DFT results

We ran DFT (r2SCAN) on Al6C3N2 [No. 166] and found that its square root of the per-axis mean-square displacement (MSD) of Al at 298 K is 0.061 angstrom, its square root of the per-axis mean-square displacement (MSD) of C at 298 K is 0.061 angstrom and its square root of the per-axis mean-square displacement (MSD) of N at 298 K is 0.063 angstrom.

When Cu3GeO4 [No. 31] is calculated with DFT (r2SCAN), the square root of the per-axis mean-square displacement (MSD) of Cu at 298 K is 0.117 angstrom, the square root of the per-axis mean-square displacement (MSD) of Ge at 298 K is 0.086 angstrom and the square root of the per-axis mean-square displacement (MSD) of O at 298 K is 0.103 angstrom.